Relaxed structures from a DFT study of the aqueous oxidation of the Si-Si bond of Si(OH)3-Si(SiH3)3 (a cluster model of silicon) by peracetic acid; 3 further explicit waters, multistep oxidation

They can include metastable forms and fragments. Learned potentials proposed many of the starting structures.

The reactants' complex (2 C, 22 H, 9 O and 5 Si atoms, singlet), relaxed in B3LYP-D4 in a continuum of water:
38
pbc="F F F"
O 2.889 -0.94 0.051
Si 1.473 -0.484 0.723
O 1.505 -1.181 2.213
O 1.385 1.144 1
Si -0.392 -1.216 -0.512
Si -1.905 0.526 -0.93
Si 0.213 -2.212 -2.546
Si -1.463 -2.881 0.746
O 0.475 2.056 3.282
O -0.934 1.9 3.088
C -1.391 0.666 3.402
C -2.877 0.595 3.243
O -0.668 -0.248 3.745
O 1.526 1.616 -3.258
O 3.456 -0.199 -2.446
O 1.087 2.936 -0.89
H 3.087 -0.686 -0.893
H 0.818 -0.886 2.847
H 0.852 1.745 2.398
H -3.243 -0.022 -1.28
H -2.056 1.398 0.262
H -1.438 1.36 -2.068
H 0.586 -1.193 -3.562
H 1.364 -3.135 -2.36
H -0.929 -2.999 -3.086
H -2.635 -3.417 0.004
H -0.528 -4.008 1.007
H -1.939 -2.358 2.052
H 1.795 2.184 -3.998
H -3.317 1.573 3.014
H -3.094 -0.112 2.427
H -3.307 0.188 4.17
H 1.249 1.807 0.255
H 0.727 1.16 -3.568
H 2.772 0.425 -2.786
H 3.466 -0.934 -3.077
H 0.198 3.323 -0.897
H 1.194 2.509 -1.773

The products' complex (2 C, 22 H, 9 O and 5 Si atoms, singlet), relaxed in B3LYP-D4 in a continuum of water:
38
pbc="F F F"
O -2.333 -0.272 -0.321
Si -1.109 -1.17 -0.962
O -1.083 -2.652 -0.285
O -1.248 -1.424 -2.561
Si 1.793 0.171 -0.794
Si 2.917 -0.305 1.217
Si 2.812 -1.011 -2.557
Si 1.827 2.48 -1.226
O 0.209 -0.283 -0.638
O -1.453 1.649 1.264
C -0.744 1.282 2.316
C -0.074 2.427 3.015
O -0.629 0.112 2.673
O -4.202 -1.545 1.078
O -1.854 -2.309 2.303
O -0.589 0.632 -4.175
H -1.815 0.867 0.741
H -1.303 -2.685 0.679
H -1.016 -0.674 -3.17
H 2.639 -1.701 1.648
H 2.504 0.617 2.306
H 4.383 -0.155 1.008
H 2.24 -0.625 -3.875
H 2.624 -2.476 -2.379
H 4.269 -0.716 -2.574
H 0.98 2.789 -2.411
H 3.216 2.932 -1.503
H 1.302 3.245 -0.064
H 0.312 0.489 -4.505
H 0.715 2.822 2.355
H 0.369 2.095 3.96
H -0.796 3.239 3.189
H -3.508 -1.959 1.641
H -3.11 -0.743 0.095
H -1.641 -2.879 3.056
H -1.432 -1.435 2.485
H -0.529 1.455 -3.663
H -4.644 -2.285 0.632

An intermediate (2 C, 22 H, 9 O and 5 Si atoms, singlet), relaxed in B3LYP-D4 in a continuum of water:
38
pbc="F F F"
O -1.21 -1.197 1.013
Si -0.131 -0.048 0.201
O 0.435 -1.283 -0.789
O 0.744 0.215 1.627
Si -1.92 1.353 -0.496
Si -3.777 0.021 -1.017
Si -1.45 2.762 -2.304
Si -2.504 2.694 1.334
O 0.803 1.258 -0.703
O 2.278 1.27 -0.57
C 2.919 0.63 -1.556
C 4.399 0.859 -1.481
O 2.353 -0.042 -2.404
O -0.174 -3.265 2.002
O 1.07 -3.829 -0.168
O 1.526 -1.807 3.271
H -1.765 -0.81 1.706
H 1.011 -0.955 -1.509
H 1.44 0.885 1.556
H -4.858 0.819 -1.659
H -4.347 -0.61 0.204
H -3.402 -1.068 -1.96
H -0.856 2.003 -3.437
H -0.506 3.845 -1.921
H -2.691 3.413 -2.811
H -3.705 3.53 1.062
H -2.798 1.85 2.524
H -1.385 3.609 1.691
H 1.295 -1.602 4.19
H 4.919 -0.076 -1.73
H 4.709 1.226 -0.495
H 4.658 1.614 -2.241
H 0.334 -3.642 1.196
H -0.676 -2.435 1.594
H 0.851 -2.919 -0.502
H 0.613 -4.445 -0.762
H 1.272 -1.005 2.744
H 0.526 -2.818 2.599

An intermediate (2 C, 22 H, 9 O and 5 Si atoms, singlet), relaxed in B3LYP-D4 in a continuum of water:
38
pbc="F F F"
O -0.62 -0.842 1.722
Si 0.293 0.161 0.416
O 0.611 -1.262 -0.415
O 1.363 0.551 1.631
Si -1.668 1.378 -0.108
Si -2.633 0.402 -2.006
Si -1.162 3.604 -0.63
Si -3.214 1.356 1.653
O 1.02 1.253 -0.831
O 2.474 1.182 -1.004
C 2.863 0.379 -2.009
C 4.333 0.519 -2.269
O 2.102 -0.351 -2.619
O 0.866 -2.379 3.206
O 2.048 -3.202 0.904
O -2.445 -2.524 0.861
H -1.326 -1.471 1.376
H 0.993 -1.109 -1.302
H 2.07 1.162 1.377
H -3.892 1.092 -2.399
H -2.954 -1.032 -1.769
H -1.689 0.476 -3.154
H -0.575 3.724 -1.99
H -0.197 4.17 0.349
H -2.388 4.449 -0.592
H -4.342 2.283 1.363
H -3.783 0 1.87
H -2.575 1.799 2.921
H -3.323 -2.194 1.111
H 4.852 1.013 -1.438
H 4.454 1.128 -3.18
H 4.758 -0.476 -2.458
H 1.508 -1.897 3.75
H -0.039 -1.389 2.353
H 1.531 -2.559 0.36
H 1.758 -4.078 0.606
H -2.462 -2.548 -0.11
H 1.389 -2.767 2.458

A reactant or product on its own (12 H, 4 O and 5 Si atoms, singlet), relaxed in B3LYP-D4 in a continuum of water:
21
pbc="F F F"
O 1.089 -2.563 0.716
Si 0.84 -1.293 1.713
O -0.526 -1.594 2.559
O 2.033 -1.056 2.804
O 0.709 0.004 0.749
Si -0.156 0.601 -0.553
Si -2.455 0.507 -0.059
Si 0.302 -0.694 -2.463
Si 0.527 2.822 -0.891
H 1.17 -3.454 1.088
H -0.773 -1.007 3.289
H 2.904 -0.759 2.499
H -3.224 1.134 -1.167
H -2.904 -0.902 0.093
H -2.753 1.237 1.202
H -0.289 -2.053 -2.35
H -0.278 -0.024 -3.658
H 1.771 -0.83 -2.658
H 1.98 2.885 -1.2
H -0.231 3.396 -2.034
H 0.264 3.644 0.32
